Simulation summary

Task: estimate the DD-r²SCANH result for Mg2SiO4 [I-42d] (at 1.5 GPa).
Answer: calculated minimum direct band gap 9.083 eV
Measurements on Mg2SiO4 (forsterite, Pnma) at ambient pressure find a band gap of 8.8 eV.

Task: estimate the hybrid DFT (HSE06) result for Rb3ClI2 [P-3m1] (on the lattice of Cs3ClI2).
Answer: calculated minimum direct band gap 4.495 eV

Q: What does PET-OMat-S (machine-learned potential) give for tetragonal GaCu2Au4 [I4/mmm, no. 139] (remark: doubtful: it relaxed to a cell whose proportions differ from the given one's by over 8%)?
A: The atomic volume is 17.0 Å^3/atom.

Q: What does DFT (PBEsol) give for CsKPdI3Cl [Pm]?
A: The formation enthalpy is -1.21 eV per atom.

Task: estimate the optB88-vdW result for rhombohedral MoY3O6 [R-3, no. 148].
Answer: largest local magnetic moment (spin contribution) 0.000 Bohr magnetons

Task: estimate the DFT (r2SCAN) result for BaAg2Sn2 [I4/mmm] (+1.5% biaxial strain in the (100) plane, other dimensions held).
Answer: lowest zone-centre optic mode frequency (negative when imaginary) 12.09 cm-1

Q: What does MACE-MPA-0 (machine-learned potential) give for cubic InPd3 [Pm-3m, no. 221] (remark: without LO-TO splitting)?
A: The highest optical phonon frequency at Γ is 172 cm-1.

Q: What does PET-OMAD-S (machine-learned potential) give for rhombohedral Zn2Pb3SeTe4 [R3m, no. 160]?
A: The atomic volume is 27.8 Å^3/atom.

Q: What does DFT (PBEsol) give for trigonal Pd2Ni3Co [P3m1, no. 156] (remark: without LO-TO splitting)?
A: The highest optical phonon frequency at Γ is 295 cm-1.

Q: What does DFT (PBEsol) give for orthorhombic Au2TaMg [Pmmm, no. 47] (remark: doubtful)?
A: The c is 7.808 Å.

Q: What does DFT (r2SCAN) give for Cu2HgIn2Se5 [Cm]?
A: The avg. NN distance at the Hg site (4 neighbors) is 2.683 Å.

Task: estimate the WC result for TlMgBiBr6 [P312].
Answer: calculated band gap 3.09 eV

Task: estimate the DFT (r2SCAN) result for GeSe2 [Pbcn].
Answer: atomic volume 24.5 Å^3/atom

Q: What does DFT (r2SCAN) give for tetragonal TaTiGe [I4/mmm, no. 139]?
A: The atomic volume is 17.0 Å^3/atom.

Q: What does DFT (r2SCAN) give for triclinic InPtNb3Hf [P1, no. 1]?
A: The lowest zone-centre optic mode frequency (negative when imaginary) is 59.53 cm-1.

Task: estimate the hybrid DFT (HSE06) result for Y3S2 [R-3m].
Answer: formation enthalpy -1.79 eV per atom

Q: What does DFT (LDA) give for NaAlSe2 [I-42d] (remark: doubtful: it includes the strain energy of another functional's geometry)?
A: The formation enthalpy is -1.01 eV per atom.

Task: estimate the DFT (r2SCAN) result for cubic CoCuP [F-43m, no. 216].
Answer: atomic volume 12.1 Å^3/atom

Q: What does GAM give for tetragonal V2ScYO8 [I-4, no. 82]?
A: The average electron effective mass is 2.15 m₀.

Task: estimate the SevenNet-l3i5 (machine-learned potential) result for tetragonal Pb2AcAgSe4 [I4/mmm, no. 139].
Answer: modulus of rigidity (Hill average) 18.35 GPa, aggregate Young's modulus Y (VRH) 47.99 GPa, c11 99.52 GPa, c12 17.96 GPa, c13 18.94 GPa and c33 68.43 GPa

Task: estimate the HSE06+D3(BJ) result for trigonal ordered Ge0.5Sn0.5S1.5Te0.5 [P3m1, no. 156].
Answer: atomic volume 21.7 Å^3/atom

Task: estimate the PET-MAD-S 1.6 (machine-learned potential) result for orthorhombic VNbN2 [Pmm2, no. 25] (superlattice with 2/2 periodicity).
Answer: atomic volume 9.8 Å^3/atom

Task: estimate the DFT (r2SCAN) result for hexagonal Ni3Ge [P63/mmc, no. 194] (under uniaxial strain of -1.2% in the [1-100] direction) (remark: without LO-TO splitting).
Answer: highest optical phonon frequency at Γ 302 cm-1

Task: estimate the DFT (r2SCAN) result for monoclinic Y2SrF8 [C2/m, no. 12] (under uniaxial strain of -0.5% in the [001] direction).
Answer: atomic volume 13.2 Å^3/atom

Task: estimate the DFT (PBEsol) result for hexagonal InKO2 [P63/mmc, no. 194].
Answer: atomic volume 14.4 Å^3/atom

Task: estimate the DFT (r2SCAN) result for B2CSe [I-42d].
Answer: formation enthalpy 0.02 eV per atom

Q: What does HISS give for rhombohedral ordered In0.25Ga0.75P0.75Sb0.25 [R3m, no. 160] (keeping the InAl3P3Sb lattice)?
A: The calculated band gap is 0.68 eV.

Task: estimate the hybrid DFT (HSE06) result for tetragonal Pd2ScYMg [I-4m2, no. 119].
Answer: formation enthalpy -0.75 eV per atom

Q: What does hybrid DFT (HSE06) give for trigonal SnGeSi4 [P3m1, no. 156]?
A: The modulus of rigidity (Hill average) is 54.79 GPa, the aggregate Young's modulus Y (VRH) is 133.8 GPa, the c11 is 157.5 GPa, the c12 is 43.57 GPa, the c13 is 35.63 GPa and the c33 is 176.0 GPa.

Task: estimate the DFT (PBEsol) result for YPd2Si2 [I4/mmm].
Answer: atomic volume 16.6 Å^3/atom

Q: What does PET-OMat-S (machine-learned potential) give for tetragonal GaAu2AgBa [I-4m2, no. 119]?
A: The modulus of rigidity (Hill average) is 11.31 GPa, the aggregate Young's modulus Y (VRH) is 31.82 GPa, the c11 is 69.83 GPa, the c12 is 43.93 GPa, the c13 is 54.02 GPa and the c33 is 73.34 GPa.

Task: estimate the DFT (r2SCAN) result for trigonal TiCrSi3C5 [P3m1, no. 156] (-0.5% equibiaxial strain in (0001)).
Answer: length of lattice vector a 3.123 Å, c 13.04 Å, ρ 3.681 g/cc, nearest-neighbor distance averaged over all atoms 1.905 Å, min. Ti–1NN distance 1.980 Å and maximum first-shell bond length around titanium 2.095 Å